Simulation summary

When Ta on Si's site in 4H-SiC (P63mc) (4H polytype, charge 0, spin 1/2, on the quasi-cubic site of Si, about C1 symmetry, nucleus: Si with 4 C at 1.86 to 1.91 Å, 3.04 Å from the atom with the most spin) is calculated with PBEsol on HSE06 geometries (remark: not fully relaxed), the net spin on the atom (in its Voronoi cell) is 0.022 electrons.

We ran HSE06 on r2SCAN geometries on an O atom (bonded to 1 In, 1 Ga and 2 Zn; 2.80 Å from the defect) at interstitial H (charge -1; as H on metal; nearest metals In at 1.8 Å, In at 2.1 Å, Zn at 2.2 Å, Zn at 2.4 Å and Zn at 3.2 Å) in amorphous multicomponent oxide with In, Ga and Zn cations in a mole ratio of 1:1:4 (remark: such values missed their lab check; a learned potential made the glass; usually not the lowest form at this charge) and found that its quadrupole coupling C_Q of ¹⁷O is 2.98 MHz.

We ran PBEsol on HSE06 geometries on a tungsten-on-indium substitution in indium gallium zinc oxide (InGaZnO4) (P2/m) (Ga and Zn ordered in rows, charge +2, spin 1/2, on the In site with 6 O at a mean 2.19 Å, about Ci symmetry, nucleus: Zn with 4 O at 1.96 to 2.06 Å, 3.58 Å from the atom with the most spin, mean of 2 alike) (remark: sensitive to the k-mesh; the isotropic part lacks core polarization) and found that its isotropic ⁶⁷Zn hyperfine coupling a is 2.51 MHz and its axial ⁶⁷Zn hyperfine coupling b (A∥ = a + 2b) is 0.28 MHz.

We ran r2SCAN+rVV10 on Al0.75Sc0.25N:Mg,Zr (2.08 and 2.08 cat%, respectively), layered hexagonal structure with the layers fixed flat (fully relaxed Al34Sc12ZrMgN48 supercell, one special quasi-random structure) (remark: the same calculation in HSE06 missed its lab check) and found that its calculated band gap (counting any defect levels) is 2.21 eV.

When gaseous Sb(NEtMe)2(OH) (name: bis(ethylmethylamido)(hydroxo)antimony) is calculated with binary-encounter-Bethe (BEB) theory on G0W0 levels//ωB97X-D3(BJ) (remark: not checked against measurements), the total electron-impact ionization cross section at 10 eV is 0.601 Å², the total electron-impact ionization cross section at 12 eV is 1.64 Å², the total electron-impact ionization cross section at 15 eV is 4.54 Å², the total electron-impact ionization cross section at 20 eV is 11.0 Å², the total electron-impact ionization cross section at 30 eV is 20.4 Å² and the total electron-impact ionization cross section at 50 eV is 28.0 Å².

When the gas-phase protolysis MoO2(CH3O)Br + CH3OH → MoO2(CH3O)2 + HBr is calculated with CCSD(T)//ωB97X-D3(BJ) (remark: the same calculation in ωB97M-V missed its lab check on transition metals' reaction enthalpies), the reaction enthalpy at 298 K is 25.3 kJ/mol.

We ran PBEsol on HSE06 geometries on Al on Hf's site next to W on Hf's site in HfZrO4 (Pc) (polar orthorhombic phase, Hf and Zr in alternate (001) planes, charge -1, spin 1, about C1 symmetry, nucleus: O with 1 W at 2.09 Å, 2 Zr at 2.14 to 2.29 Å and 1 Hf at 2.25 Å, 2.09 Å from the atom with the most spin) and found that its isotropic ¹⁷O hyperfine coupling a is 1.82 MHz, its axial ¹⁷O hyperfine coupling b (A∥ = a + 2b) is 1.87 MHz and its net spin on the atom (in its Voronoi cell) is 0.070 electrons.

When Rh(acac)(CO)2(a) → Rh(CO)2(a) + acac(a) on Al-covered Rh(211), 5.6 Al per nm² (1.78 nm² cell, acac: acetylacetonate) is calculated with RPBE//rev-vdW-DF2 (remark: the barrier may be too high, as the path starts above the reactants' lowest state; the clean surface's value is doubtful; further bonds break past the saddle), the energy of the transition state less that on the clean surface, both relative to the gas is -0.40 eV.

We ran r2SCAN molecular dynamics on the recoil ejection of HfCl4 from the surface of a-HfO2 with each replaced O exchanged for 2 Cl, 7.5 per nm², starting from the bare surface (HfCl4 with its shared ligands kicked outward normal to the surface, its Hf bonded to 2 surface Cl atoms and its Cl atoms making 1 bonds to surface Hf, Hf 1.39 Å under the uppermost atom, 1.19 nm², 0 K, one run at 5.693 eV recoil) (remark: a learned potential made the glass) and found that its force pulling the HfCl4 back (at 251.04 fs) is 1.12 eV/Å, its force pulling the HfCl4 back (at 299.03 fs) is 0.36 eV/Å, its force pulling the HfCl4 back (at 353.03 fs) is 0.49 eV/Å, its force pulling the HfCl4 back (at 410.03 fs) is 0.31 eV/Å, its force pulling the HfCl4 back (at 470.03 fs) is 0.29 eV/Å and its force pulling the HfCl4 back (at 536.03 fs) is 0.05 eV/Å.

We ran r2SCAN+rVV10 on the ligand transfer F* + AlCl(CH3)2 → Cl* + AlF(CH3)2, which hands Cl to a top La atom (originally bonded to 9 F; already with 2 Cl in place of as many F) on LaF3 (0001) (surface unit cell of 1.33 nm²) (remark: the saddle may be that of another motion) and found that its zero-point correction to the activation barrier (from the adsorbed state) is 0.00 eV and its zero-point correction to the transition-state energy (relative to the separated reactants) is 0.06 eV.

We ran ωB97X-D3(BJ) on the gas-phase oxidative addition CuCp + SiH4 → CuH(SiH3)Cp (remark: a species has a lower, rearranged form; a species is a high-lying triplet, not what would really form) and found that its Si-H distance (broken bond, in the product) is 2.79 Å, its Si-H Mayer bond order (broken bond, in the product) is 0.05, its Cu-Si distance (new bond in the product) is 2.35 Å, its Cu-Si Mayer bond order (new bond in the product) is 0.69, its Cu-H distance (new bond in the product) is 1.58 Å and its Cu-H Mayer bond order (new bond in the product) is 0.76.

We ran PBEsol ΔSCF on HSE06 geometries on an In atom (bonded to 4 O at 2.03 to 2.17 Å; 3.7 Å from the defect's centre; 0.5 Å into the amorphous InGaZnO4 from the interface) at an O vacancy with added N (charge +5; 3.5 Å into the amorphous InGaZnO4 from the interface) in a stack of a-Al2O3 on a-InGaZnO4 (remark: atoms' shifts narrowly missed their lab check; one small model of the interface; includes a wider rearrangement of the stack; an unsure alignment; atoms move off their sites; the defect has rebonded away from its first site; a final state kept from drawing electrons into an empty level) and found that its core-level In 3d binding-energy shift (relative to the same atom without the defect) is 0.88 eV, its initial-state part of the In 3d shift (relative to the same atom without the defect) is 1.02 eV and its final-state (screening) part of the In 3d shift (relative to the same atom without the defect) is -0.14 eV.

When a chromium-on-aluminum substitution in zinc-blende aluminum monophosphide (charge state +1, 2 unpaired electrons) is calculated with DFT-r2SCAN, the on-site force constant of Cr (in any direction) is 13.1 eV/Å².

We ran r2SCAN on r2SCAN+rVV10 geometries on a surface O atom (bonded to H and 2 Zn; 0.2 Å above the adsorbate-free surface's top heavy atom) beside intact adsorbed SiMe2(NMe2)2 on hydroxyl-terminated wurtzite ZnO(0001) with bridging OH at a surface density of 5.6 nm⁻² (areal coverage of 0.92 per square nanometer) (remark: the slab has an unscreened polarization field; a bond of the surface opens) and found that its Bader charge of O (ground state) is -1.28 e and its Bader charge of O (with the core hole, counting its charge) is -0.85 e.

When NF3 adsorbed on the clean GaAs(110) surface (coverage 0.74 per nm², reacted: split into NF (on As and Ga) and 2 × F (on Ga), 2 F-N bonds opened) is calculated with ωB97M-V//r2SCAN+rVV10 (remark: the same calculation in r2SCAN+rVV10 missed its lab check; other products may be lower), the reactive adsorption energy from the gas (negative if exothermic) is -3.81 eV.

We ran optB88-vdW//rev-vdW-DF2 on the reaction Ti(N(CH3)2)3Cp(g) + 2 SiHCl3(g) + 8 H2(g) → TiSi2(s) + 3 HCN(g) + 8 CH4(g) + 6 HCl(g) (remark: this method missed its lab check, putting depositions too far uphill) and found that its electronic reaction energy is 3.55 eV, its reaction free energy with each gas at 1 bar (200 °C) is -0.76 eV, its reaction free energy with each gas at 1 bar (300 °C) is -1.73 eV and its reaction free energy with each gas at 1 bar (400 °C) is -2.66 eV.

We ran optB86b-vdW on r2SCAN geometries on K on Si's site in NiSi2 (Fm-3m) (remark: not checked against measurements) and found that its solution energy (against bulk K and bulk Si) is 3.94 eV.

When a C atom (bonded to 2 C and S, and to Co of the surface) of intact adsorbed PhSH on clean Co(0001) (areal coverage of 1.19 per square nanometer) is calculated with RPBE ΔSCF on r2SCAN+rVV10 geometries (remark: its lab check passed, but had no case like this; at best metastable, as a reacted form is lower), the core-level C 1s binding energy (from the Fermi level, calibrated to one measured line) is 284.83 eV.

When a Ti atom (in C9H17N2O3Ti; bonded to 2 N and C, and to O of the surface) of the adsorbed product of the step O-Ti(C5H5)(NMe2)2* + O3 → O-Ti(NMe2)2(C5H5O3)* (earlier: TiCp(NMe2)3 binds at O-H and loses NMe2 as HNMe2) on α-cristobalite SiO2(101) slab with single (Q3) silanols at a coverage of 4.9 nm⁻² (areal coverage of 0.61 per square nanometer) is calculated with HSE06 ΔSCF on r2SCAN+rVV10 geometries (remark: its lab check passed, but had no case like this; its calibration, in a metal, may not carry over; the product may have lower forms; less sure for a transition metal in a compound), the core-level Ti 2p3/2 binding energy (from the vacuum level of the adsorbate-free surface, calibrated to one measured line) is 461.86 eV.

We ran r2SCAN+rVV10 on a slab of Pca2_1 Hf0.5Zr0.5O2(111) in contact on both sides with the (111) surface of short-circuited iridium electrodes (6 cation planes thick, ordered alloy, fcc Ir strained to fit the film, abrupt single-domain model, polarization counted from cubic fluorite, with 1/2 F added for each outermost cation at its top interface, polarized toward the top interface) (remark: not checked against measurements; includes any change in the interface's reconstruction) and found that its energy change from the stoichiometric interface (relative to F2 at 0 K, uncorrected) is -3.47 eV per F added.

When a rhodium-on-lanthanum substitution in rhombohedral lanthanum aluminium oxide (R-3c) (atoms exchanged with reservoirs of the pure elements) is calculated with DFT-HSE06 (remark: a hybrid suits this metal reservoir poorly; not checked against measurements), the formation energy with Fermi level in mid gap is 9.12 eV, the most stable charge with Fermi level in mid gap is -1 e, the formation energy with Fermi level at valence band top (charge +3) is 7.58 eV, the formation energy with Fermi level at valence band top (charge +2) is 7.72 eV, the formation energy with Fermi level at valence band top (charge 0) is 9.29 eV and the formation energy with Fermi level at valence band top (charge -1) is 11.86 eV.

We ran PBEsol on HSE06 geometries on the hafnium-vacancy pair (Hf_Ga–V_Ga) in monoclinic gallium sesquioxide (charge 0, spin 1, on the Ga site with 4 O at a mean 1.84 Å and the Ga site with 4 O at a mean 1.84 Å, about C2h symmetry, nucleus: Ga with 4 O at 1.83 to 1.88 Å, 3.28 Å from the atom with the most spin, mean of 4 alike) and found that its quadrupole coupling eQVzz/h of ⁶⁹Ga is 15.0 MHz and its net spin on the atom (in its Voronoi cell) is -0.001 electrons.

We ran PW6B95-D3(BJ)//ωB97X-D3(BJ) on the product complex of the gas-phase ligand exchange Cu(acac)2 + AlI3 → Cu(acac)I + Al(acac)I2 (doublet; acac: acetylacetonate) (remark: not checked against measurements) and found that its enthalpy at 298 K relative to the separated reactants is -190.5 kJ/mol.

We ran DFT-HSE06 on Ti on Y's site in cubic Y2O3 (Ia-3) (on the Y site with 6 O neighbours at a mean 2.28 Å, net spin 1 μB at charge +2 and 0 μB at charge +1, in a metastable form at charge +1) (remark: such values missed their lab check) and found that its effective phonon energy (charge +2, along the +2/+1 configuration coordinate) is 29 meV, its relaxation energy (charge +1, from the geometry of charge +2) is 1.37 eV, its Huang Rhys factor (charge +1, from the geometry of charge +2) is 40, its effective phonon energy (charge +1, along the +2/+1 configuration coordinate) is 30 meV and its emission width at 0 K (electron capture at charge +2) is 0.51 eV.

When the reactant complex of the gas-phase abstraction Pt(CH3)2(cod) + F → Pt(CH2)(CH3)(cod) + HF (doublet; cod: 1,5-cyclooctadiene) is calculated with PBE0-D3(BJ)//ωB97X-D3(BJ) (remark: not checked against measurements), the enthalpy at 298 K relative to the separated reactants is -189.1 kJ/mol.

We ran DD-PBE0 on HSE06 geometries on S on O's site in MgO (Fm-3m) (charge +3, spin 1/2, about C1 symmetry, nucleus: Mg with 5 O at 1.91 to 2.17 Å and 1 S at 2.35 Å, 2.35 Å from the atom with the most spin) (remark: this charge is never the stable one) and found that its quadrupole coupling eQVzz/h of ²⁵Mg is -4.45 MHz and its net spin on the atom (in its Voronoi cell) is 0.009 electrons.

We ran DFT-r2SCAN on the germanium-hafnium pair (Ge_Al–Hf_Al) in wurtzite aluminium nitride (P6_3mc) (charge -2, atom: Hf with 4 N at 2.01 to 2.29 Å and 1 Ge at 2.47 Å, part of the defect) and found that its Bader charge of Hf (ground state) is 1.87 e.

When a Zn atom (neighbours O at 1.89, 1.95 and 1.99 Å; H at 1.76 Å; nearest metal Zn at 2.77 Å; 1.76 Å from the defect) at an O vacancy with one H 3.6 Å away (charge -1; as H on metal; the missing O was bonded to 2 In and 1 Zn; the metals nearest to the vacant site are In at 1.6 Å, In at 2.1 Å, In at 2.2 Å, Zn at 2.6 Å and Zn at 3.1 Å) in amorphous multicomponent oxide with In, Ga and Zn cations in a mole ratio of 3:1:1 is calculated with HSE06 on r2SCAN geometries (remark: such values missed their lab check; a learned potential made the glass; it may ionize in a larger cell; metals trap two of the electrons, and in HSE06 such forms are almost never as stable as charge +1), the quadrupole coupling C_Q of ⁶⁷Zn is -25.3 MHz and the field-gradient asymmetry η is 0.79.

We ran DFT-HSE06 on the O interstitial at SiO2/4H-SiC interfaces on the two polar faces (3.1 Å into the amorphous SiO2 from interface 1, the Si face, (0001), of 4H-SiC against SiO2, bonded to 1 O + 1 Si at charge 0, bonded to 2 Si at charge -2) (remark: one site in one model; a metastable level; this method missed its lab check) and found that its transition level above valence band of 4H-SiC (0/-1) is 1.64 eV, its transition level below conduction band of 4H-SiC (0/-1) is 1.49 eV, its transition level above valence band of amorphous SiO2 (0/-1) is 3.94 eV, its transition level below conduction band of amorphous SiO2 (0/-1) is 3.53 eV, its transition level above valence band of 4H-SiC (-1/-2) is 1.16 eV and its transition level below conduction band of 4H-SiC (-1/-2) is 1.98 eV.

We ran LAK on r2SCAN geometries on an In atom (bonded to 6 O; 3.98 Å from the defect) at an O vacancy (charge +2; the missing O was bonded to 3 In; nearest metals In at 2.3 Å, In at 2.5 Å, In at 3.2 Å, In at 3.6 Å and In at 3.7 Å) in indium zinc oxide (amorphous, 5 In per 1 Zn) (remark: such values missed their lab check, which had only other elements; a learned potential made the glass; includes a lasting rearrangement of the glass; the sign means little, as η is near 1) and found that its quadrupole coupling C_Q of ¹¹⁵In is 63 MHz.

When interstitial H in amorphous In-Sn-O with an In/Sn atomic ratio of 9/1 (mean of the values at the individual sites) is calculated with DD-PBE0 (remark: a learned potential made the glass; not checked against measurements; leaves out levels buried in the valence band, so may be too shallow; some of its traps are shallow in r2SCAN, and may ionise in a larger cell), the filled Kohn-Sham defect level relative to the conduction band minimum (charge -1, as a hydroxyl beside two trapped electrons) is -0.97 eV.

We ran PBEsol (partly with r2SCAN force constants) + T-matrix and Boltzmann transport on a nickel-on-indium substitution in zinc-blende indium monophosphide (defect charge -1, spin moment 2 μB, concentration 1·10²⁰ cm⁻³, neglecting scattering by free electrons and holes) (remark: the same calculation in r2SCAN missed its lab check on dopants that give free carriers; the defect's scattering is probably a little low; leaves out scattering by the defect's spin or reorientation; from a small supercell, whose images affect the defect strongly; sensitive to a small gap between the defect's levels) and found that its lattice thermal conductivity at 200 K is 16.0 W/(m K), its lattice thermal conductivity at 400 K is 10.4 W/(m K) and its lattice thermal conductivity at 600 K is 7.71 W/(m K).